Computed values

Task: estimate the HSE06 result for a (110)-oriented RhCu4Zn5 surface [P4/mmm, tetragonal] (8.3 Å film).
Answer: density of states within about 0.2 eV of the Fermi level 0.293 states/eV per atom

Task: estimate the N12 result for PtPdZn4 [C2/m, monoclinic].
Answer: density of states within about 0.2 eV of the Fermi level 0.288 states/eV per atom

Q: What does LDA give for a (001) film of Sc2N (about 7 Å thick, with Ga for the outermost Sc)?
A: The density of states within about 0.2 eV of the Fermi level is 0.378 states/eV per atom.

Q: What does r2SCAN give for the (11-20) surface of RhCo5Ni [R3m] (5.0 Å film)?
A: The density of states within about 0.2 eV of the Fermi level is 0.853 states/eV per atom, the spin polarisation near the Fermi level is -56.93 % and the largest spin moment on one atom is 2.136 μB.

Task: estimate the r2SCAN result for Sr3BiS4 [I4/mmm, tetragonal].
Answer: density of states within about 0.2 eV of the Fermi level 0.124 states/eV per atom

Task: estimate the r2SCAN result for a (001)-oriented CaLa2Zn surface [Immm, orthorhombic] (12.3 Å film).
Answer: density of states within about 0.2 eV of the Fermi level 1.284 states/eV per atom

Q: What does HSE06 give for a (110)-oriented WCo2Al surface [P4/mmm, tetragonal] (7.6 Å film)?
A: The density of states within about 0.2 eV of the Fermi level is 0.497 states/eV per atom.

Q: What does HSE06 give for a (110)-oriented ZrTa3Ga2 surface [Fmm2, orthorhombic] (4.5 Å film)?
A: The density of states within about 0.2 eV of the Fermi level is 0.565 states/eV per atom.